Calculated properties

Within HSE06, interstitial W in alpha-Al2O3 (R-3c) (charge +1, spin 1/2, about Ci symmetry, nucleus: Al with 6 O at 1.83 to 1.98 Å, 3.68 Å from the atom with the most spin, mean of 2 alike) (remark: the isotropic part lacks core polarization) is found to have a ²⁷Al isotropic hyperfine coupling constant of 10.3 MHz and a ²⁷Al anisotropic hyperfine constant b (A∥ = a + 2b) of 0.85 MHz. Within r2SCAN on HSE06 geometries, O on N's site next to a vacancy of Al in wurtzite AlN (P63mc) (charge -1, spin 1/2, about C1 symmetry, nucleus: Al with 4 N at 1.86 to 1.89 Å, 1.86 Å from the atom with the most spin) (remark: the isotropic part lacks core polarization) is found to have a ²⁷Al isotropic hyperfine coupling constant of -28.8 MHz and a ²⁷Al anisotropic hyperfine constant b (A∥ = a + 2b) of 1.13 MHz.